Simulation summary

Calculations on ScCuIn [P-6m2] with r2SCAN yield a formation energy of -0.4 eV/atom.